Computed values

Q: What does HSE06 + spin-orbit coupling give for InAs/In₀.₆₈₇₅Al₀.₃₁₂₅As₀.₇₅Sb₀.₂₅ on a (110) InAs substrate?
A: The ΔE_c (second layer relative to the first layer) is 0.440 eV, the ΔE_v (first layer relative to the second layer) is -0.114 eV, the calculated band gap E_g of the first layer is 0.300 eV and the calculated band gap E_g of the second layer is 0.625 eV.

Task: estimate the HSE06 + spin-orbit coupling result for In₀.₆₂₅Al₀.₃₇₅As₀.₃₁₂₅P₀.₆₈₇₅/Ga₀.₆₈₇₅In₀.₃₁₂₅As on a (001) GaAs substrate.
Answer: ΔE_c (second layer relative to the first layer) -0.499 eV, ΔE_v (first layer relative to the second layer) -0.521 eV, calculated band gap E_g of the first layer 1.898 eV and calculated band gap E_g of the second layer 0.878 eV

Q: What does HSE06 + spin-orbit coupling give for In0.5Ga0.5P/AlAs0.9375P0.0625 on GaAs(001)?
A: The ΔE_c (second layer relative to the first layer) is -0.068 eV, the ΔE_v (first layer relative to the second layer) is 0.115 eV, the calculated band gap E_g of the first layer is 1.940 eV and the calculated band gap E_g of the second layer is 1.987 eV.

Q: What does HSE06 + spin-orbit coupling give for GaAs0.125Sb0.875/GaSb on AlP0.1875Sb0.8125(001)?
A: The ΔE_c (second layer relative to the first layer) is 0.167 eV, the ΔE_v (first layer relative to the second layer) is -0.099 eV, the calculated band gap E_g of the first layer is 0.586 eV and the calculated band gap E_g of the second layer is 0.654 eV.

Q: What does HSE06 + spin-orbit coupling give for In0.8125Al0.1875As0.375P0.625/In0.4375Al0.5Ga0.0625As on InP(110)?
A: The ΔE_c (second layer relative to the first layer) is 0.122 eV, the ΔE_v (first layer relative to the second layer) is -0.104 eV, the calculated band gap E_g of the first layer is 1.355 eV and the calculated band gap E_g of the second layer is 1.372 eV.

Task: estimate the a dielectric-dependent hybrid + spin-orbit coupling result for β-Al0.75In0.25GaO3/β-Al0.75Ga1.25O3 on β-Al0.75In0.25GaO3(010).
Answer: ΔE_c (second layer relative to the first layer) 0.246 eV, calculated band gap E_g of the first layer 5.548 eV and calculated band gap E_g of the second layer 5.786 eV

Q: What does HSE06 + spin-orbit coupling give for In0.375Ga0.625P/Al0.9375Ga0.0625As on GaAs(001)?
A: The ΔE_c (second layer relative to the first layer) is -0.071 eV, the ΔE_v (first layer relative to the second layer) is 0.088 eV, the calculated band gap E_g of the first layer is 1.951 eV and the calculated band gap E_g of the second layer is 1.968 eV.

Q: What does HSE06 + spin-orbit coupling give for CdSe/Hg0.0625Zn0.9375Te on Hg0.0625Zn0.9375Te(001)?
A: The ΔE_c (second layer relative to the first layer) is 1.186 eV, the ΔE_v (first layer relative to the second layer) is -0.803 eV, the calculated band gap E_g of the first layer is 1.387 eV and the calculated band gap E_g of the second layer is 1.771 eV.

Task: estimate the HSE06 + spin-orbit coupling result for AlSb₀.₅As₀.₅/GaSb₀.₅As₀.₅ on a (001) InP substrate.
Answer: ΔE_c (second layer relative to the first layer) -0.377 eV, ΔE_v (first layer relative to the second layer) -0.448 eV, calculated band gap E_g of the first layer 1.566 eV and calculated band gap E_g of the second layer 0.741 eV

Task: estimate the a dielectric-dependent hybrid + spin-orbit coupling result for CaHfO₃/Bi₀.₅La₀.₅ScO₃ on a (001) CaZr₀.₇₅Hf₀.₂₅O₃ substrate (remark: this method failed a lab check: barrier for electrons).
Answer: ΔE_c (second layer relative to the first layer) -1.564 eV

Q: What does HSE06 + spin-orbit coupling give for Ga₀.₃₇₅In₀.₆₂₅As/Al₀.₅₆₂₅Ga₀.₄₃₇₅As₀.₅₆₂₅Sb₀.₄₃₇₅ on a (001) InP substrate?
A: The ΔE_c (second layer relative to the first layer) is 0.987 eV, the ΔE_v (first layer relative to the second layer) is -0.065 eV, the calculated band gap E_g of the first layer is 0.536 eV and the calculated band gap E_g of the second layer is 1.457 eV.

Task: estimate the HSE06 + spin-orbit coupling result for AlSb/In₀.₄₃₇₅Al₀.₅₆₂₅As₀.₁₈₇₅Sb₀.₈₁₂₅ on a (001) GaSb substrate.
Answer: ΔE_c (second layer relative to the first layer) -0.186 eV, ΔE_v (first layer relative to the second layer) -0.184 eV, calculated band gap E_g of the first layer 1.456 eV and calculated band gap E_g of the second layer 1.087 eV

Task: estimate the HSE06 + spin-orbit coupling result for CdTe/Cd0.9375Mg0.0625Se0.1875Te0.8125 on CdTe(001).
Answer: ΔE_c (second layer relative to the first layer) -0.125 eV, ΔE_v (first layer relative to the second layer) 0.079 eV, calculated band gap E_g of the first layer 1.266 eV and calculated band gap E_g of the second layer 1.221 eV

Task: estimate the a dielectric-dependent hybrid + spin-orbit coupling result for BiInO₃/SrSnO₃ on a (001) KTaO₃ substrate (remark: this method failed a lab check: barrier for electrons).
Answer: ΔE_c (second layer relative to the first layer) -0.542 eV

Task: estimate the HSE06 + spin-orbit coupling result for AlSb₀.₉₃₇₅P₀.₀₆₂₅/CdSe₀.₅₆₂₅S₀.₄₃₇₅ on a (110) GaSb substrate (remark: this method failed a lab check: barrier for electrons).
Answer: ΔE_c (second layer relative to the first layer) -1.275 eV

Task: estimate the HSE06 + spin-orbit coupling result for GaSb/In0.375Al0.625As0.5Sb0.5 on GaSb(001).
Answer: ΔE_c (second layer relative to the first layer) 0.120 eV, ΔE_v (first layer relative to the second layer) 0.482 eV, calculated band gap E_g of the first layer 0.589 eV and calculated band gap E_g of the second layer 1.191 eV

Experimentally, the interface of Si with Si0.5Ge0.5 has a conduction band offset of 165 meV, or 0.165 eV (Si0.5Ge0.5's edge is the higher, film, strain-symmetrized pseudomorphic superlattice, approximate, temperature-dependent I-V transport) and a valence band offset of 240 meV (Si0.5Ge0.5's edge is the higher, film, strained, on Si0.75Ge0.25 buffer, error 60 meV, in situ x-ray photoemission).
Task: estimate the HSE06 + spin-orbit coupling result for Si/Ge₀.₅Si₀.₅ on a (110) Si substrate.
Answer: ΔE_c (second layer relative to the first layer) 0.110 eV, ΔE_v (first layer relative to the second layer) -0.539 eV, calculated band gap E_g of the first layer 1.123 eV and calculated band gap E_g of the second layer 0.693 eV

Task: estimate the HSE06 + spin-orbit coupling result for Ga₀.₁₂₅In₀.₈₇₅As/InP₀.₁₈₇₅As₀.₈₁₂₅ on a (001) InAs substrate.
Answer: ΔE_c (second layer relative to the first layer) 0.091 eV, ΔE_v (first layer relative to the second layer) 0.082 eV, calculated band gap E_g of the first layer 0.256 eV and calculated band gap E_g of the second layer 0.429 eV

Q: What does HSE06 + spin-orbit coupling give for Cd₀.₃₁₂₅Zn₀.₆₈₇₅Te/CdSe on a (110) CdS₀.₅₆₂₅Te₀.₄₃₇₅ substrate?
A: The ΔE_c (second layer relative to the first layer) is -1.132 eV, the ΔE_v (first layer relative to the second layer) is 0.812 eV, the calculated band gap E_g of the first layer is 1.670 eV and the calculated band gap E_g of the second layer is 1.350 eV.

Q: What does HSE06 + spin-orbit coupling give for Zn₀.₃₇₅Mg₀.₆₂₅S₀.₇₅Se₀.₂₅/Ge on a (110) GaAs substrate (remark: this method failed a lab check: barrier for electrons)?
A: The ΔE_c (second layer relative to the first layer) is -0.279 eV.

Task: estimate the a dielectric-dependent hybrid + spin-orbit coupling result for K0.5Ag0.5TaO3/BiScO3 on K0.5Ag0.5TaO3(001) (remark: this method failed a lab check: barrier for electrons).
Answer: ΔE_c (second layer relative to the first layer) 0.695 eV

Task: estimate the HSE06 + spin-orbit coupling result for Zn₀.₁₂₅Mg₀.₈₇₅S₀.₈₁₂₅Te₀.₁₈₇₅/CdS on a (001) GaAs substrate.
Answer: ΔE_c (second layer relative to the first layer) -1.275 eV, ΔE_v (first layer relative to the second layer) 0.125 eV, calculated band gap E_g of the first layer 3.192 eV and calculated band gap E_g of the second layer 2.043 eV

Q: What does HSE06 + spin-orbit coupling give for InP₀.₈₇₅As₀.₁₂₅/MgTe₀.₃₇₅S₀.₆₂₅ on a (110) InP substrate (remark: this method failed a lab check: barrier for electrons)?
A: The ΔE_c (second layer relative to the first layer) is 0.954 eV.

Q: What does HSE06 + spin-orbit coupling give for InSb₀.₀₆₂₅As₀.₉₃₇₅/Al₀.₇₅Ga₀.₂₅As₀.₀₆₂₅Sb₀.₉₃₇₅ on a (001) GaSb substrate?
A: The ΔE_c (second layer relative to the first layer) is 1.405 eV, the ΔE_v (first layer relative to the second layer) is -0.202 eV, the calculated band gap E_g of the first layer is 0.208 eV and the calculated band gap E_g of the second layer is 1.411 eV.